Q: What does HSE06+D3 give for marcasite-type RuAs₂ (space group Pnnm, no. 58)?
A: The computed energy gap is 0.96 eV.
Experimentally, it has an optical gap of 0.8 eV (powder, 295 K, approximate, diffuse reflectance).